Computed values

Co1 Ni1 Se8 V4 (P-1, #2) was studied in PBEsol, where its energy of mixing from NiV2Se4 and CoV2Se4 in the C2/m structure equals -0.128 meV/atom.